Simulation summary

1. In3GaP2As2 (Pmm2): PBEsol+D3(BJ) (remark: doubtful: it includes the strain energy of another functional's geometry) enthalpy of formation -0.16 eV atom⁻¹
2. NaCl-type CHf: LDA density of electronic states g(E) within roughly 0.2 eV on either side of the Fermi level 0.147 states/eV per atom
3. Fe2NiPt (P2/m): GGA-PBE density of electronic states g(E) within roughly 0.2 eV on either side of the Fermi level 0.881 states/eV per atom, mean Fermi speed 3.138 10⁵ m/s, spin polarization near EF -59.63 %, maximum site-projected spin moment 2.867 Bohr magnetons
4. GaBP2 (R3m): PBE+D4 shear sound speed (polycrystalline) 4.697 km s⁻¹, θD^el 617.3 K
5. As2Cl2NbTi (P2/m): GGA-PBEsol average Ti-site bond length (6 nearest neighbors) 2.486 Å
6. Ge3MoSi3W2 (Cm): rev-vdW-DF2 (remark: doubtful) density of electronic states g(E) within roughly 0.2 eV on either side of the Fermi level 0.159 states/eV per atom
7. IMn2P (P3m1): HSE03 maximum site-projected spin moment 4.098 Bohr magnetons
8. B2InN2P (P3m1): r²SCAN+D3(BJ) D_calc 5.337 g/cc, nearest-neighbor distance averaged over all atoms 1.787 Å, a-axis lattice constant 2.658 Å, unit-cell parameter c 9.938 Å, average In-site bond length (first coordination sphere) 2.261 Å
9. GaN5Sc2Y2 (R3m), -3% biaxial strain in (0001), no Poisson relaxation: MS2 harmonic mean of the directional hole effective masses 0.503 m₀
10. ordered W0.5Mo0.5GeSi (Cm): SCAN calculated energy gap 0.00 eV
11. InBN2 (R3m), at 8 GPa: revPBE calculated energy gap 0.90 eV
12. ordered KTa0.5Nb0.5O3 (Pm), (001) biaxial strain, ε = -1.5%: GGA-PBEsol a-axis lattice constant 3.944 Å, lattice parameter b 3.916 Å, unit-cell parameter c 8.139 Å, D_calc 5.919 g/cc, nearest-neighbor distance averaged over all atoms 2.084 Å, d_min(K–first shell) 2.733 Å
13. EuGeIn2Si (I4mm): r²SCAN (remark: doubtful: it includes the strain energy of another functional's geometry) enthalpy of formation -0.21 eV atom⁻¹
14. FeSTe (Pmn21), under +6.75% shear between [001] and [100]: GGA-PBE strain energy per atom 16.46 meV/atom, shear component of the stress tensor 4.402 GPa
15. KLaRu2O6 (P4/mmm), +3.6% shear strain between [110] and [001]: GGA-PBEsol (remark: doubtful) maximum site-projected spin moment 0.187 Bohr magnetons
16. BiCl8Nb (C2/m), same cell size and shape as BiNbBr8: HSE03 calculated energy gap 1.13 eV